r2SCAN run on titanium mononitride [Fm-3m, no. 225], tensile axis [100], superimposed isotropic tension held at 2 GPa, remaining stresses relaxed, with the hydrostatically expanded crystal as the stress and strain reference (remark: past the first instability in r2SCAN) finished: shortest Ti–N bond length at peak stress among bonds present in the unstrained crystal = 2.08 angstrom, largest separation of initially neighbouring titanium and nitrogen atoms at the highest stress reached = 2.44 angstrom